First-principles data

When TiSc2SiC (space group P4/mmm, #123) is calculated with DFT-PBEsol, the c33 is 326.0 GPa, the c44 is 84.29 GPa, the VRH Poisson's ratio is 0.208, the speed of sound (longitudinal, polycrystalline) is 8.273 km s⁻¹, the isotropic aggregate V_S is 5.024 km s⁻¹ and the Debye temperature Θ_D from the average sound velocity is 660.5 K.
When LaZrNi4Ga2 (space group P-6m2) is calculated with DFT-PBEsol, the c33 is 149.7 GPa, the c44 is 30.15 GPa, the VRH Poisson's ratio is 0.353, the speed of sound (longitudinal, polycrystalline) is 4.619 km s⁻¹, the isotropic aggregate V_S is 2.200 km s⁻¹ and the Debye temperature Θ_D from the average sound velocity is 293.9 K.
We ran DFT (r2SCAN) on chalcopyrite SnBeP2 and found that its c33 is 133.0 GPa, its c44 is 67.38 GPa, its VRH Poisson's ratio is 0.217, its speed of sound (longitudinal, polycrystalline) is 6.209 km s⁻¹, its isotropic aggregate V_S is 3.733 km s⁻¹ and its Debye temperature Θ_D from the average sound velocity is 453.8 K.
We ran DFT-PBEsol on Ta2RhNiCu2Al2 (space group P-4m2) and found that its c33 is 229.2 GPa, its c44 is 96.17 GPa, its VRH Poisson's ratio is 0.381, its speed of sound (longitudinal, polycrystalline) is 5.039 km s⁻¹, its isotropic aggregate V_S is 2.209 km s⁻¹ and its Debye temperature Θ_D from the average sound velocity is 309.6 K.
We ran DFT-PBEsol on ZrTi2VN4 (zirconium titanium vanadium nitride) (space group R3m, #160) and found that its c33 is 496.8 GPa, its c44 is 217.1 GPa, its VRH Poisson's ratio is 0.248, its speed of sound (longitudinal, polycrystalline) is 9.203 km s⁻¹, its isotropic aggregate V_S is 5.325 km s⁻¹ and its Debye temperature Θ_D from the average sound velocity is 825.5 K.
When ScPd5Si (scandium palladium silicide) (space group P4/mmm, #123) is calculated with DFT-PBEsol, the c33 is 274.4 GPa, the c44 is 73.99 GPa, the VRH Poisson's ratio is 0.316, the speed of sound (longitudinal, polycrystalline) is 5.406 km s⁻¹, the isotropic aggregate V_S is 2.802 km s⁻¹ and the Debye temperature Θ_D from the average sound velocity is 377.3 K.
We ran hybrid DFT (HSE06) on YZrB4 (yttrium zirconium boride) (space group P6/mmm, #191) (1:1 superlattice) and found that its c33 is 406.9 GPa, its c44 is 217.7 GPa, its VRH Poisson's ratio is 0.121, its speed of sound (longitudinal, polycrystalline) is 9.329 km s⁻¹, its isotropic aggregate V_S is 6.125 km s⁻¹ and its Debye temperature Θ_D from the average sound velocity is 897.8 K.
We ran DFT-PBEsol on YScAu2Ge2 (yttrium scandium gold germanide) (space group P3m1, #156) and found that its c33 is 145.9 GPa, its c44 is 60.16 GPa, its VRH Poisson's ratio is 0.292, its speed of sound (longitudinal, polycrystalline) is 4.309 km s⁻¹, its isotropic aggregate V_S is 2.335 km s⁻¹ and its Debye temperature Θ_D from the average sound velocity is 289.5 K.